Calculated properties

- CrVO4-type TiPO₄, double counting: following, bands: pbesol, kelvin: 600: PBEsol+DMFT at 600 K, paramagnetic gap of the paramagnet by DMFT 1.5 eV, paramagnet's largest lasting local moment along one axis by DMFT 0.98 μB, largest instantaneous local moment along one axis by DMFT 1.31 μB
- wurtzite CoO, double counting: following, kelvin: 600: PBEsol+DMFT at 600 K, paramagnetic gap of the paramagnet by DMFT 2.5 eV, paramagnet's largest lasting local moment along one axis by DMFT 2.90 μB, largest instantaneous local moment along one axis by DMFT 2.88 μB
- cubic Mg3 Mn1 O4 [Pm-3m, cubic], double counting: following, bands: pbesol, kelvin: 600: PBEsol+DMFT at 600 K, paramagnetic gap of the paramagnet by DMFT 3.4 eV, paramagnet's largest lasting local moment along one axis by DMFT 4.81 μB, largest instantaneous local moment along one axis by DMFT 4.83 μB
- O3-NaVO₂, double counting: following, bands: pbesol, kelvin: 600: PBEsol+DMFT at 600 K, paramagnetic gap of the paramagnet by DMFT 0.8 eV, paramagnet's largest lasting local moment along one axis by DMFT 1.92 μB, largest instantaneous local moment along one axis by DMFT 2.14 μB
- V2Si2O7 [P-1], double counting: following, bands: pbesol, kelvin: 600: PBEsol+DMFT at 600 K, paramagnetic gap of the paramagnet by DMFT 1.5 eV, paramagnet's largest lasting local moment along one axis by DMFT 1.98 μB, largest instantaneous local moment along one axis by DMFT 2.15 μB
- cubic Gd3 O6 Ru1 [Ia-3, cubic], double counting: following, bands: pbesol, kelvin: 600: PBEsol+DMFT at 600 K, paramagnetic gap of the paramagnet by DMFT 0.9 eV, paramagnet's largest lasting local moment along one axis by DMFT 0.97 μB, largest instantaneous local moment along one axis by DMFT 1.37 μB
- monoclinic B2 O4 V1 [C2/c, monoclinic], double counting: following, bands: r2scan, kelvin: 600: r²SCAN+DMFT at 600 K, paramagnetic gap of the paramagnet by DMFT 3.8 eV, paramagnet's largest lasting local moment along one axis by DMFT 2.92 μB, largest instantaneous local moment along one axis by DMFT 2.98 μB
- triclinic Fe2 Li3 O5 [P-1, triclinic], double counting: following, bands: pbesol, kelvin: 600: PBEsol+DMFT at 600 K, paramagnetic gap of the paramagnet by DMFT 0.6 eV, paramagnet's largest lasting local moment along one axis by DMFT 4.59 μB, largest instantaneous local moment along one axis by DMFT 4.63 μB
- FeO2 [Ima2], double counting: following, bands: pbesol, kelvin: 600: PBEsol+DMFT at 600 K, paramagnetic gap of the paramagnet by DMFT 0.0 eV, paramagnet's largest lasting local moment along one axis by DMFT 3.49 μB, largest instantaneous local moment along one axis by DMFT 3.73 μB
- orthorhombic B4 Mn1 O7 [Cmcm, orthorhombic], double counting: following, bands: pbesol, kelvin: 600: PBEsol+DMFT at 600 K, paramagnetic gap of the paramagnet by DMFT 6.3 eV, paramagnet's largest lasting local moment along one axis by DMFT 4.87 μB, largest instantaneous local moment along one axis by DMFT 4.88 μB
- monoclinic Mo2 O7 Si2 [P2₁/c, monoclinic], double counting: following, bands: r2scan, kelvin: 600: r²SCAN+DMFT at 600 K, paramagnetic gap of the paramagnet by DMFT 2.9 eV, paramagnet's largest lasting local moment along one axis by DMFT 2.85 μB, largest instantaneous local moment along one axis by DMFT 2.98 μB
- tetragonal F6 Mg1 Mn2 [P4₂/mnm, tetragonal], double counting: following, bands: r2scan, kelvin: 600: r²SCAN+DMFT at 600 K, paramagnetic gap of the paramagnet by DMFT 6.2 eV, paramagnet's largest lasting local moment along one axis by DMFT 4.93 μB, largest instantaneous local moment along one axis by DMFT 4.93 μB